DFT results

With r2SCAN+SOC, we obtain for SrLa₂ (space group P3̄m1) a N(E) within ~0.2 eV of E_F of 1.354 states/eV per atom and an average band velocity magnitude at E_F of 2.379 10⁵ m/s. With OFR2, we obtain for CmAs (space group Fm3̄m) a N(E) within ~0.2 eV of E_F of 0.175 states/eV per atom, an average band velocity magnitude at E_F of 4.976 10⁵ m/s, a degree of spin polarisation around E_F of 16.61 % and a maximum site-projected spin moment of 6.789 μB. With DFT (LDA), we obtain for the Ti₃Ni₃Ge₂Si (101̄0) surface (space group P6̄2m) (thickness t = 10.7 Å) a N(E) within ~0.2 eV of E_F of 0.877 states/eV per atom. Calculations on the AuCu3-type UPb₃ (111) surface (space group Pm3̄m) (thickness t = 10.9 Å) with LDA (VWN) (remark: not the ground state) yield a N(E) within ~0.2 eV of E_F of 2.673 states/eV per atom, a degree of spin polarisation around E_F of 80.03 % and a maximum site-projected spin moment of 2.376 μB. Calculations on the NpNi₂Ge₂ (100) surface (space group I4/mmm) (thickness t = 4.0 Å) with DFT-PBEsol (remark: not the ground state) yield a N(E) within ~0.2 eV of E_F of 1.790 states/eV per atom and a degree of spin polarisation around E_F of 58.26 %. With DFT-PBEsol, we obtain for the (010) surface of Nb3WMo6 (space group P21/m) (4.5 Å film) a N(E) within ~0.2 eV of E_F of 1.296 states/eV per atom. With SOGGA, we obtain for the (110) surface of Mg4Sc3Ag (space group P4/mmm) (12.3 Å film) a N(E) within ~0.2 eV of E_F of 1.035 states/eV per atom. Calculations on the (11-20) surface of CoAg2Al2 (space group R3m) (4.2 Å film) with DFT-PBEsol yield a N(E) within ~0.2 eV of E_F of 0.765 states/eV per atom, a degree of spin polarisation around E_F of -24.78 % and a maximum site-projected spin moment of 1.598 μB. With optB88-vdW, we obtain for the Au₃In₂Bi₂ (110) surface (space group C2/m) (thickness t = 12.2 Å) a N(E) within ~0.2 eV of E_F of 0.408 states/eV per atom. With r2SCAN-L, we obtain for ScZrRu₂ (space group Fm3̄m) a N(E) within ~0.2 eV of E_F of 0.432 states/eV per atom and an average band velocity magnitude at E_F of 6.664 10⁵ m/s. Calculations on a (110) film of CuAl5 (about 9 Å thick ({111} on the underlying cubic axes)) with HSEsol (remark: doubtful) yield a N(E) within ~0.2 eV of E_F of 0.356 states/eV per atom. With DFT-PBEsol, we obtain for La₂Sc₃ (space group R3̄m) a N(E) within ~0.2 eV of E_F of 1.204 states/eV per atom, a Voigt–Reuss–Hill shear modulus of 27.57 GPa, a polycrystalline Young's modulus (Hill) of 67.78 GPa, a stiffness matrix element C11 of 88.38 GPa, a stiffness matrix element C12 of 21.75 GPa and a stiffness matrix element C13 of 18.03 GPa.